First-principles data

Q: What does PBEsol give for Ti3Co3Ge2Si [P-6] ([11-20]–[1-100] shear strain: +3%)?
A: The density of states within about 0.2 eV of the Fermi level is 0.776 states/eV per atom, the energy relative to the unstrained cell is 3.327 meV/atom and the shear stress is 2.730 GPa.

Task: estimate the PBE result for HfZr4N5 [Immm].
Answer: density of states within about 0.2 eV of the Fermi level 0.318 states/eV per atom